Simulation summary

Crystal; Symmetry; Method; Remark; K_0 [GPa]; observed
LiCuCl2; P3m1; PBE; -; 34; -
Na3YIn2S6; C2/m; PBEsol; -; 50; -
TiW4; R-3m; EAM (force field); -; 239; -
SiGeC2; P-4m2; LDA; -; 217; -
Na3Li3CdBr8; C2/m; PBEsol; -; 21; -
Ga3P3H2; R3m; PBE+D3(BJ); -; 39; -
Nb5VN6; P-6; MACE-MPA-0 (machine-learned potential); -; 266; -
Ni; Fm-3m; PBE; -; 197; bulk modulus 177.3 GPa (293 K, unmagnetised, soft)
Ba4TeSe3; Pm-3m; MACE-MPA-0+D3(BJ) (machine-learned potential); -; 40; -
Pt3Se4Te2; C2/m; PET-OMAD-S (machine-learned potential); doubtful: it relaxed to a cell whose proportions differ from the given one's by over 8%; 62; -
Pa3Sb4; I-43d; SevenNet-l3i5 (machine-learned potential); -; 77; -
Mg4ZnO5; Immm; PBEsol; -; 166; -